Computed values

formula  case  method  remark  log10 of the equilibrium fractional coverage by the intact molecule, ignoring reactions (250 °C)
amorphous SiO2 with 4.1 OH per nm²  TiBr4 adsorbed, 1.45 nm² cell, gas at 10 Pa  transition-state theory on optB88-vdW//r2SCAN+rVV10  not checked against measurements; one patch of a glass that a learned potential made; the reference surface relaxed to a lower form; the slab has a lower form  -6.9